crystal	symmetry	case	functional	result
Ti<sub>5</sub>Si<sub>3</sub>	P6<sub>3</sub>/mcm	fluorine interstitial migration, top of the minimum-energy path for diffusion along [001], 3 Ti in the first coordination shell of F	r²SCAN	lower vibrational energy ħω of F perpendicular to the migration path (host atoms fixed) 45 meV; vibrational quantum of F for the higher of two modes orthogonal to the reaction coordinate (rigid host) 45 meV
Nb<sub>4</sub>N<sub>3</sub>	I4/mmm	F trapped at a vacancy of N, minimum-energy V_N site, F neighbors: 6 Nb	r²SCAN	smallest ħω of the three localized F modes in a rigid host lattice 29 meV; F LVM energy (middle of 3 modes, fixed host) 29 meV; highest of the three localised-mode energies of fluorine (frozen host) 38 meV
WSi<sub>2</sub>	I4/mmm	F trapped at a vacancy of Si, F coordination: 1 W + 4 Si	r²SCAN	smallest ħω of the three localized F modes in a rigid host lattice 23 meV; F LVM energy (middle of 3 modes, fixed host) 23 meV; highest of the three localised-mode energies of fluorine (frozen host) 51 meV